Computed values

Task: estimate the RPBE//r2SCAN+rVV10 result for the etch step (*O)SiF3 + SF4(g) → *OSF3 + SiF4(g) (SF4 breaking the last Si-O back bond; once the site has reacted with 2 HF) on a-SiO₂ surface with OH coverage of 4.1 nm⁻² (Si site, reactant r(Si-F) = 1.56, 1.57, 1.57 Å and r(Si-O) = 1.60 Å, rupture of the 1.60 Å bond, A_cell = 1.45 nm²) (remark: not checked against measurements; a better way to the gas may need less; one patch of a glass that a learned potential made; one site of one small amorphous model; the surface is metastable, as it has a lower form).
Answer: desorption energy of the gas-phase product -0.20 eV